DFT results

r²SCAN gives an O atom (bonded to 2 Ga and 1 Zn; 1.77 Å from the defect) at interstitial H (charge -1; as a hydroxyl; nearest metals Zn at 2.4 Å, Ga at 2.6 Å, Zn at 2.6 Å, Ga at 2.6 Å and Zn at 3.0 Å) in amorphous Ga-Zn-O with Ga:Zn = 1:2 (remark: such values missed their lab check; a learned potential made the glass; metals trap two of the electrons, and in HSE06 such forms are almost never as stable as charge +1) a ¹⁷O quadrupolar coupling constant C_Q of 4.26 MHz and an asymmetry parameter of the nuclear quadrupole interaction of 0.85.
LAK on r2SCAN geometries gives an O atom (bonded to 4 Zn; 3.81 Å from the defect) at an O vacancy with one H 2.9 Å away (charge -1; as H on metal; the missing O was bonded to 4 Zn; the metals nearest to the vacant site are Zn at 1.5 Å, Zn at 1.6 Å, Zn at 1.8 Å, Zn at 2.3 Å and Zn at 3.2 Å) in amorphous In-Zn-O with In:Zn = 1:2 (remark: such values missed their lab check; a learned potential made the glass; it may ionize in a larger cell; metals trap two of the electrons, and in HSE06 such forms are almost never as stable as charge +1) a ¹⁷O quadrupolar coupling constant C_Q of 2.33 MHz.
HSE06 on r2SCAN geometries gives an O atom (bonded to 1 In and 3 Ga at 1.90 to 2.56 Å) in amorphous In-Ga-Zn oxide (In:Ga:Zn = 2:3:1) (defect-free, quenched sample 5) (remark: such values missed their lab check; a learned potential made the glass; the sign means little, as η is near 1) a ¹⁷O quadrupolar coupling constant C_Q of 2.06 MHz.
HSE06 on r2SCAN geometries predicts that an O atom (bonded to 2 Ga and 1 Zn; 3.57 Å from the defect) at interstitial H (charge -1; as a hydroxyl; nearest metals Zn at 2.4 Å, Ga at 2.5 Å, Ga at 2.5 Å, Ga at 2.6 Å and Zn at 3.3 Å) in a-In–Ga–Zn–O with cation ratio In:Ga:Zn = 2:1:3 (remark: such values missed their lab check; a learned potential made the glass; metals trap two of the electrons, and in HSE06 such forms are almost never as stable as charge +1; includes a lasting rearrangement of the glass) has a ¹⁷O quadrupolar coupling constant C_Q of 4.52 MHz.
HSE06 on r2SCAN geometries gives an O atom (bonded to 3 In and 1 Zn; 2.95 Å from the defect) at an O vacancy with one H 2.0 Å away (charge -1; as H on metal; the missing O was bonded to 3 In and 1 Zn; the metals nearest to the vacant site are Zn at 1.5 Å, In at 2.0 Å, In at 2.3 Å, In at 2.8 Å and In at 3.0 Å) in amorphous In-Zn-O with In:Zn = 1:1 (remark: such values missed their lab check; a learned potential made the glass; it may ionize in a larger cell; metals trap two of the electrons, and in HSE06 such forms are almost never as stable as charge +1) a ¹⁷O quadrupolar coupling constant C_Q of -1.08 MHz.
r²SCAN predicts that an O atom (bonded to 1 In and 2 Ga; to 1 In and 3 Ga without the defect; 1.79 Å from the defect) at an O vacancy (charge +2; the missing O was bonded to 3 Ga; nearest metals Ga at 1.8 Å, Ga at 2.1 Å, Ga at 2.8 Å, In at 3.1 Å and Ga at 3.5 Å) in amorphous In-Ga-O with In:Ga = 1:2 (remark: such values missed their lab check; a learned potential made the glass) has a ¹⁷O quadrupolar coupling constant C_Q of 4.45 MHz and an asymmetry parameter of the nuclear quadrupole interaction of 0.29.
r²SCAN predicts that an O atom (bonded to 2 In and 2 Zn; to 1 In and 2 Zn without the defect; 2.92 Å from the defect) at two interstitial H from a split H2 (charge 0; as one H on metal and a hydroxyl; the metals nearest to either H are Zn at 1.6 Å, Zn at 2.4 Å, In at 2.5 Å, Zn at 2.6 Å and In at 2.7 Å) in amorphous In-Zn-O with In:Zn = 2:1 (remark: such values missed their lab check; a learned potential made the glass) has a ¹⁷O quadrupolar coupling constant C_Q of 0.84 MHz and an asymmetry parameter of the nuclear quadrupole interaction of 0.87.
LAK on r2SCAN geometries gives an O atom (bonded to 2 In and 1 Ga; 2.73 Å from the defect) at two interstitial H from a split H2 (charge 0; as one H on metal and a hydroxyl; the metals nearest to either H are In at 1.9 Å, In at 2.4 Å, Ga at 2.4 Å, In at 2.5 Å and In at 2.9 Å) in amorphous In-Ga-O with In:Ga = 3:1 (remark: such values missed their lab check; a learned potential made the glass) a ¹⁷O quadrupolar coupling constant C_Q of 4.37 MHz.
r²SCAN predicts that an O atom (bonded to 1 In and 3 Ga; to 1 In and 2 Ga without the defect; 3.66 Å from the defect) at an O vacancy holding one H (charge +1; as H on metal; the missing O was bonded to 4 Ga; nearest metals Ga at 1.9 Å, Ga at 2.2 Å, Ga at 2.3 Å, Ga at 2.5 Å and Ga at 3.3 Å) in amorphous In-Ga oxide (In:Ga = 1:5) (remark: such values missed their lab check; a learned potential made the glass; the sign means little, as η is near 1) has a ¹⁷O quadrupolar coupling constant C_Q of -1.58 MHz and an asymmetry parameter of the nuclear quadrupole interaction of 0.99.
r²SCAN gives an O atom (bonded to 2 In and 1 Ga; 3.15 Å from the defect) at an O vacancy holding one H (charge +1; as H on metal; the missing O was bonded to 1 In and 3 Zn; nearest metals Zn at 1.8 Å, Zn at 1.8 Å, Zn at 2.0 Å, In at 2.4 Å and Ga at 3.6 Å) in a-In–Ga–Zn–O with cation ratio In:Ga:Zn = 1:1:4 (remark: such values missed their lab check; a learned potential made the glass) a ¹⁷O quadrupolar coupling constant C_Q of 4.16 MHz and an asymmetry parameter of the nuclear quadrupole interaction of 0.80.
LAK on r2SCAN geometries gives an O atom (bonded to 2 Ga and 1 Zn; 2.79 Å from the defect) (the higher in coupling of 2 such) at an O vacancy with one H 3.9 Å away (charge -1; as H on metal; the missing O was bonded to 3 Ga; the metals nearest to the vacant site are Ga at 1.3 Å, Ga at 1.5 Å, Zn at 1.8 Å, Zn at 3.2 Å and Zn at 3.3 Å) in amorphous Ga-Zn-O with Ga:Zn = 1:1 (remark: such values missed their lab check; a learned potential made the glass; metals trap two of the electrons) a ¹⁷O quadrupolar coupling constant C_Q of 4.74 MHz.
LAK on r2SCAN geometries predicts that an O atom (bonded to 2 In, 1 Ga and 1 Zn; 3.75 Å from the defect) at interstitial H (charge -1; as a hydroxyl; nearest metals In at 2.5 Å, In at 2.6 Å, Ga at 2.6 Å, In at 2.6 Å and In at 2.8 Å) in a-In–Ga–Zn–O with cation ratio In:Ga:Zn = 3:2:1 (remark: such values missed their lab check; a learned potential made the glass; it may ionize in a larger cell; metals trap two of the electrons, and in HSE06 such forms are almost never as stable as charge +1; the sign means little, as η is near 1) has a ¹⁷O quadrupolar coupling constant C_Q of -2.02 MHz.
HSE06 on r2SCAN geometries predicts that an O atom (bonded to 1 In and 3 Zn at 2.00 to 2.19 Å) in a-In–Ga–Zn–O with cation ratio In:Ga:Zn = 2:1:2 (pristine, quenched model 7) (remark: such values missed their lab check; a learned potential made the glass) has a ¹⁷O quadrupolar coupling constant C_Q of -2.74 MHz.
LAK on r2SCAN geometries gives an O atom (bonded to 3 In and 1 Ga; to 3 In without the defect; 2.46 Å from the defect) at interstitial H (charge -1; as H on metal; nearest metals Ga at 1.5 Å, Ga at 1.7 Å, Ga at 2.9 Å, In at 3.0 Å and In at 3.3 Å) in amorphous In-Ga-O with In:Ga = 1:1 (remark: such values missed their lab check; a learned potential made the glass; usually not the lowest form at this charge) a ¹⁷O quadrupolar coupling constant C_Q of 2.96 MHz.
r²SCAN gives an O atom (bonded to 2 Ga and 2 Zn at 1.87 to 2.13 Å) in amorphous In-Ga-Zn oxide (In:Ga:Zn = 1:3:6) (defect-free, quenched sample 6) (remark: such values missed their lab check; a learned potential made the glass) a ¹⁷O quadrupolar coupling constant C_Q of 4.50 MHz and an asymmetry parameter of the nuclear quadrupole interaction of 0.65.
LAK on r2SCAN geometries predicts that an O atom (bonded to 2 Ga and 1 Zn; 3.35 Å from the defect) at an O vacancy (charge +2; the missing O was bonded to 2 Ga and 1 Zn; nearest metals Ga at 1.9 Å, Ga at 2.1 Å, Zn at 2.5 Å, Ga at 3.4 Å and Ga at 3.5 Å) in amorphous Ga-Zn-O with Ga:Zn = 2:1 (remark: such values missed their lab check; a learned potential made the glass) has a ¹⁷O quadrupolar coupling constant C_Q of 5.67 MHz.
HSE06 on r2SCAN geometries gives an O atom (bonded to 1 In and 2 Zn; 2.63 Å from the defect) at an O vacancy (charge +2; the missing O was bonded to 1 In and 2 Ga; nearest metals Ga at 2.4 Å, In at 2.5 Å, Ga at 2.5 Å, Zn at 2.9 Å and Zn at 3.3 Å) in amorphous In-Ga-Zn oxide (In:Ga:Zn = 1:3:2) (remark: such values missed their lab check; a learned potential made the glass) a ¹⁷O quadrupolar coupling constant C_Q of 4.99 MHz.
r²SCAN predicts that an O atom (bonded to 3 In and 1 Ga; 2.78 Å from the defect) at interstitial H (charge -1; as a hydroxyl; nearest metals In at 2.6 Å, In at 2.6 Å, In at 2.6 Å, Ga at 2.8 Å and In at 2.9 Å) in amorphous In-Ga-O with In:Ga = 2:1 (remark: such values missed their lab check; a learned potential made the glass; it may ionize in a larger cell; metals trap two of the electrons, and in HSE06 such forms are almost never as stable as charge +1) has a ¹⁷O quadrupolar coupling constant C_Q of 1.62 MHz and an asymmetry parameter of the nuclear quadrupole interaction of 0.25.
r²SCAN gives an O atom (bonded to 2 Ga and 1 Zn; 2.79 Å from the defect) at an O vacancy holding two H (charge 0; as two H on metals; the missing O was bonded to 1 In and 3 Zn; nearest metals Zn at 1.8 Å, In at 1.9 Å, Zn at 2.0 Å, Zn at 3.2 Å and Zn at 3.2 Å) in amorphous InGaZnO4 of low density (4.75 g/cm³) (remark: such values missed their lab check; a learned potential made the glass; includes a lasting rearrangement of the glass) a ¹⁷O quadrupolar coupling constant C_Q of 5.77 MHz and an asymmetry parameter of the nuclear quadrupole interaction of 0.12.
r²SCAN predicts that an O atom (bonded to 2 Ga and 1 Zn; 3.59 Å from the defect) at interstitial H (charge -1; as H on metal; nearest metals Zn at 1.7 Å, Ga at 1.7 Å, Zn at 2.8 Å, Ga at 3.1 Å and Ga at 3.1 Å) in amorphous Ga-Zn oxide (Ga:Zn = 5:1) (remark: such values missed their lab check; a learned potential made the glass; usually not the lowest form at this charge) has a ¹⁷O quadrupolar coupling constant C_Q of 5.29 MHz and an asymmetry parameter of the nuclear quadrupole interaction of 0.62.
HSE06 on r2SCAN geometries predicts that an O atom (bonded to 2 In and 2 Zn at 1.93 to 2.30 Å) in amorphous In-Zn-O with In:Zn = 1:5 (pristine, quenched model 6) (remark: such values missed their lab check; a learned potential made the glass) has a ¹⁷O quadrupolar coupling constant C_Q of -2.60 MHz.
LAK on r2SCAN geometries predicts that an O atom (bonded to 3 In and 1 Zn; 3.08 Å from the defect) at an O vacancy holding two H (charge 0; as two H on metals; the missing O was bonded to 2 In, 1 Ga and 1 Zn; nearest metals In at 2.0 Å, In at 2.2 Å, Ga at 2.3 Å, Zn at 2.8 Å and Ga at 3.3 Å) in a-In–Ga–Zn–O with cation ratio In:Ga:Zn = 3:1:2 (remark: such values missed their lab check; a learned potential made the glass; includes a lasting rearrangement of the glass) has a ¹⁷O quadrupolar coupling constant C_Q of 2.14 MHz.
r²SCAN gives an O atom (bonded to 3 Ga at 1.85 to 2.16 Å) in a-In–Ga–Zn–O with cation ratio In:Ga:Zn = 1:4:1 (pristine, quenched model 5) (remark: such values missed their lab check; a learned potential made the glass) a ¹⁷O quadrupolar coupling constant C_Q of -6.03 MHz and an asymmetry parameter of the nuclear quadrupole interaction of 0.78.
r²SCAN predicts that an O atom (bonded to 3 In and 1 Zn at 1.96 to 2.30 Å) in a-In–Ga–Zn–O with cation ratio In:Ga:Zn = 3:1:1 (pristine, quenched model 8) (remark: such values missed their lab check; a learned potential made the glass) has a ¹⁷O quadrupolar coupling constant C_Q of 1.69 MHz and an asymmetry parameter of the nuclear quadrupole interaction of 0.65.
r²SCAN gives an O atom (bonded to 3 In and 1 Zn; 3.85 Å from the defect) at interstitial H (charge -1; as a hydroxyl; nearest metals Zn at 2.5 Å, In at 2.5 Å, Zn at 2.6 Å, In at 2.7 Å and Zn at 2.7 Å) in amorphous In-Zn-O with In:Zn = 1:3 (remark: such values missed their lab check; a learned potential made the glass; it may ionize in a larger cell; metals trap two of the electrons, and in HSE06 such forms are almost never as stable as charge +1) a ¹⁷O quadrupolar coupling constant C_Q of -1.69 MHz and an asymmetry parameter of the nuclear quadrupole interaction of 0.24.
r²SCAN predicts that an O atom (bonded to 3 Ga; 2.96 Å from the defect) at interstitial H (charge -1; as a hydroxyl; nearest metals Ga at 2.5 Å, Ga at 2.6 Å, Ga at 2.9 Å, Ga at 3.2 Å and Ga at 3.2 Å) in amorphous Ga2O3 (remark: such values missed their lab check; a learned potential made the glass; it may ionize in a larger cell; metals trap two of the electrons) has a ¹⁷O quadrupolar coupling constant C_Q of 5.67 MHz and an asymmetry parameter of the nuclear quadrupole interaction of 0.37.
LAK on r2SCAN geometries gives an O atom (bonded to 4 In; 3.20 Å from the defect) at interstitial H (charge -1; as H on metal; nearest metals In at 1.9 Å, In at 2.7 Å, In at 2.9 Å, In at 3.1 Å and In at 3.2 Å) in a-In2O3 (remark: such values missed their lab check; a learned potential made the glass; usually not the lowest form at this charge) a ¹⁷O quadrupolar coupling constant C_Q of 3.64 MHz.
HSE06 on r2SCAN geometries predicts that an O atom (bonded to 2 In and 1 Ga; 3.78 Å from the defect) at an O vacancy with one H 2.9 Å away (charge -1; as H on metal; the missing O was bonded to 3 In and 1 Zn; the metals nearest to the vacant site are In at 1.9 Å, In at 2.1 Å, Zn at 2.2 Å, In at 2.2 Å and In at 3.6 Å) in a-In–Ga–Zn–O with cation ratio In:Ga:Zn = 4:1:1 (remark: such values missed their lab check; a learned potential made the glass; it may ionize in a larger cell; metals trap two of the electrons, and in HSE06 such forms are almost never as stable as charge +1) has a ¹⁷O quadrupolar coupling constant C_Q of 3.40 MHz.